DFT results

[PBEsol] Rh5Sn3 (space group Cmmm): Debye temperature (elastic) = 359.6 K
[PBEsol] B2 CoHf: magnetization M = 0.2 Bohr magnetons per atom
[PBEsol] TaNi6Sn (space group P4/mmm), +2% biaxial strain in the (110) plane: softest optical mode frequency at q = 0 (negative if unstable) = 106.8 1/cm
[r2SCAN] vanadium digermanide (space group P6_222): density of electronic states g(E) within roughly 0.2 eV on either side of the Fermi level = 0.577 states/eV per atom
[PET-OMAD-S (machine-learned potential)] BaPdTe (space group I4_1md): formation energy per atom = -1.2 eV atom⁻¹
[PBEsol] ordered Na0.5Li1.5SnO3 (space group P1): ⟨ε∞⟩ = 3.330, orientationally averaged refractive index in the long-wavelength limit = 1.825
[vdW-DF] ordered Ta3Te1.5S0.5 (space group Amm2), -3% uniaxial strain along [010], other dimensions held: density of electronic states g(E) within roughly 0.2 eV on either side of the Fermi level = 0.579 states/eV per atom
[SG4] ordered RaSr0.5Ca0.5Br4 (space group C2/m) (remark: doubtful: it includes the strain energy of another functional's geometry): formation energy per atom = -2.1 eV atom⁻¹
[LDA] Ti6O (space group P-31m): density of electronic states g(E) within roughly 0.2 eV on either side of the Fermi level = 0.790 states/eV per atom
[HSE06] AcAg2BS4 (space group I222) (remark: doubtful): average volume per atom = 20 Å3/atom
[SevenNet-0 (machine-learned potential)] Ti3Ta2NbW3Al3 (space group Imm2): bulk modulus B0 = 158 GPa
[LDA] Ga2B2P3Sb (space group R3m): average electron effective mass = 0.35 m0
[r2SCAN+D3(BJ)] HfZrPtTe6 (space group P3m1): unit-cell parameter a = 3.986 Å, cell length c = 19.02 Å, calculated density = 7.810 g/cm3, mean nearest-neighbour distance = 2.823 Å
[LDA] Ba2SrNa (space group P4mm): density of electronic states g(E) within roughly 0.2 eV on either side of the Fermi level = 1.392 states/eV per atom, average vF = 2.256 10⁵ m/s
[r2SCAN] K2NaH3F6 (space group C2/m): calculated density = 2.028 g/cm3, mean nearest-neighbour distance = 1.484 Å, unit-cell parameter a = 6.660 Å, unit-cell edge length b = 11.52 Å, cell length c = 5.237 Å, lattice parameter β (conventional cell) = 117.2 degrees
[WC] CaGeSe2 (space group R-3m): average volume per atom = 24 Å3/atom